Computed values

HSE06 on r²SCAN geometries run on hexagonal ZnO (P63mc) with Ti substituting for 2.78% of the Zn atoms (1.2×10²¹ cm⁻³), periodic array of neutral dopants, at the undoped r2SCAN lattice, no spin-orbit coupling (remark: not checked against measurements) finished: mean energy of the second-lowest majority-spin Ti d level in the conduction band (above the valence band edge) = 5.24 eV, bottom of the second-lowest majority-spin Ti d level in the conduction band (above the valence band edge) = 4.92 eV, top of the second-lowest majority-spin Ti d level in the conduction band (above the valence band edge) = 5.45 eV, filling of the second-lowest majority-spin Ti d level in the conduction band = 0.0 %, share on Ti of the second-lowest majority-spin Ti d level in the conduction band = 54 %
optB88-vdW//rev-vdW-DF2 run on formation of CH₃C(C)CH* and CH₃CC* from CH₃C(C)CHC(C)CH₃* on ruthenium (0001) precovered with CN at an areal density of 2.0 × 10¹⁴ cm⁻², 1.02 nm² cell (remark: the same calculation in rev-vdW-DF2 missed its lab check on clean surfaces' barriers) finished: activation energy from the adsorbed reactant = 1.54 eV, Ea,rev (from separately adsorbed products) = 0.94 eV, transition-state destabilisation relative to the clean surface, both energies referenced to the gas (positive = less stable) = 0.00 eV
transition-state theory with Eckart tunneling on PBE0-D3(BJ)//ωB97X-D3(BJ) run on gas-phase silylation Pt(CH3)3Cp + Si2H6 → Pt(SiH3)(CH3)2Cp + SiH3CH3 (remark: not checked against measurements; part of the path wasn't followed, so the barrier may be higher) finished: base-10 logarithm of the limiting high-pressure rate constant k∞ in cm³ molecule⁻¹ s⁻¹ at 100 °C = -34.8, base-10 logarithm of the limiting high-pressure rate constant k∞ in cm³ molecule⁻¹ s⁻¹ at 200 °C = -30.8, base-10 logarithm of the limiting high-pressure rate constant k∞ in cm³ molecule⁻¹ s⁻¹ at 300 °C = -28.2, base-10 logarithm of the limiting high-pressure rate constant k∞ in cm³ molecule⁻¹ s⁻¹ at 400 °C = -26.3
LDA on r²SCAN+rVV10 geometries run on a free-standing (010) film of 2 cation layers cut from non-polar orthorhombic (Pbcn) Hf0.5Zr0.5O2, indexed on a 4.9 × 5.7 × 5.2 Å cell, Hf and Zr in alternate planes, bare (remark: not checked against measurements; it may have no barrier to the lower form; only metastable) finished: surface energy per unit area (mean of both faces) = 2.5 J/m², ΔE vs. bulk monoclinic (P21/c) = 2228.8 meV per cation, magnitude of the vacuum-level step across the film = 0.29 eV
DFT-PBEsol run on rock-salt TiC (Fm-3m), Ag on Ti's site (remark: not checked against measurements) finished: one third of the trace of the isotropic elastic dipole tensor, Tr(P)/3 (positive if the defect expands the lattice) = 5.3 eV
LAK on r²SCAN geometries run on amorphous 1:3:2 indium-gallium-zinc oxide, O vacancy holding one H (charge 0; as H on metal; the missing O was bonded to 3 Ga; nearest metals Ga at 1.9 Å, Ga at 1.9 Å, Ga at 2.5 Å, Ga at 3.3 Å and Ga at 3.3 Å) (remark: not checked against measurements; a learned potential made the glass; this form is never the stable one in HSE06) finished: standard deviation of the full EPR spectrum due to In, Ga and H hyperfine splittings = 70.6 mT, standard deviation of the full EPR spectrum due to In, Ga and H hyperfine splittings excluding the largest-contributing nucleus = 6.0 mT, PR_spin (fraction of cell, ≈170 atoms) = 0.041
rev-vdW-DF2 run on bare α-Al2O3(0001), ordered monolayer of the alcohol C4H10O (R-OH → RO* + H*, R = butyl, H* on a surface anion), 2.56 molecules per nm², 1 per cell (remark: this kind of calculation missed its lab check; such changes were mostly too negative) finished: coating-induced work function change Δφ from the vacuum level shift under flat-band conditions = -0.55 eV
PBE0-D3(BJ) run on gas-phase reaction Ga(OtBu)3 + H2S → Ga(OtBu)2(SH) + tBuOH (remark: not checked against measurements; the reactants first form a complex; the barrier from the reactants' complex may be much higher) finished: one-step enthalpic barrier at 298 K, measured from the isolated reactants = -32.7 kJ mol⁻¹, ΔS_act at 298 K, 1 bar (one step, reactants at infinite separation) = -154 J/(mol K)
HISS run on single Cl-for-O substitution in an amorphous InGaZnO₄ model obtained by cooling at 270 K ps⁻¹, at an O site originally bonded to Ga at 1.87 Å, Zn at 2.03 Å, Zn at 2.05 Å, In at 2.26 Å, Fermi level at the conduction band minimum, against ½Cl2 and ½O2 (remark: a learned potential made the glass; not checked against measurements; one site in one model; includes a lasting rearrangement of the glass) finished: E_f (q = +1) = 2.61 eV, E_f (q = -1) = 2.66 eV
optB88-vdW//rev-vdW-DF2 run on SiFI₂ on the mixed cobalt/silicon-terminated CoSi (100) surface (remark: the same calculation in rev-vdW-DF2 missed its lab check; some starts fell apart, so it may be short-lived) finished: E_form using HF, SiH₄, HI and H₂ gases as references = -5.01 eV
ωB97M-V//ωB97X-D3(BJ) run on gas-phase dissociation GeMe3I⁺ → GeMe2I⁺ + CH3 (remark: not checked against measurements) finished: dissociation energy at 0 K = 1.49 eV
optB88-vdW//r²SCAN+rVV10 run on amorphous SiO₂ with 4.1 OH/nm², reaction O-H* + Ta(NMe2)5 → O-Ta(NMe2)4* + HNMe2 (Ta(NMe2)5 = pentakis(dimethylamido)tantalum), 1.45 nm² cell (remark: not checked against measurements; one patch of a glass that a learned potential made; the slab has a lower form) finished: ΔE, separated reactants → adsorbed products = -2.10 eV, reaction energy between isolated reactants and isolated products = -1.75 eV, gaseous product desorption energy = 0.35 eV
DFT-HSE06 run on V_O defect in the interface region of SiO₂ on Si(110), 3.5 Å into the amorphous SiO2 from interface 1, at a site bonded to 2 Si (remark: one site in one model; one charge is only metastable; not converged with the cell's size; this method missed its lab check) finished: +2/0 CTL referenced to the VBM of amorphous SiO₂ = 2.34 eV, trap level (+2/0) below EC of a-SiO₂ = 5.13 eV
ωB97X-D3(BJ) run on the transition state of the gas-phase abstraction ZrCl4 + SiCl3 → ZrCl3 + SiCl4, doublet path finished: imaginary frequency magnitude = 58 cm⁻¹, Zr–Cl distance for the extra bond between the two reactants = 2.91 Å, Mayer bond order of the extra zirconium–chlorine bond connecting the two reactant fragments = 0.25, Zr–Si distance for the extra bond between the two reactants = 2.84 Å, Mayer bond order of the extra zirconium–silicon bond connecting the two reactant fragments = 0.39, Hirshfeld charge of the first reactant fragment = -0.13 e
rev-vdW-DF2 run on HBr adsorbed on bare Pd(111), coverage 0.95 per nm², reacted: split into Br (on Pd) and H (on Pd), 1 Br-H bond opened (remark: the same calculation in r2SCAN+rVV10 missed its lab check) finished: E_ads for reactive adsorption from the gas phase (negative if exothermic) = -2.00 eV
scalar-relativistic ωB97M-V run on isolated neutral O–Pb atom pair, lowest electronic state found, spin-unrestricted (remark: unlike r2SCAN's) finished: net unpaired electron count at an internuclear distance of 1.1 Å = 0.00